We ran HSE06 on a single oxygen vacancy with an added NH unit near the amorphous HfO2/amorphous In2O3 heterointerface (depth in a-HfO2 = 2.0 Å, relative to interface 1) (remark: one site in one model; the passivant doesn't stay bonded at the defect; includes a wider rearrangement of the stack; this method missed its lab check) and found that its trap energy E_T − E_V for the +4/+2 transition, with respect to the a-In2O3 valence band is 1.83 eV and its trap energy E_T − E_V for the +2/0 transition, with respect to the a-In2O3 valence band is 1.86 eV.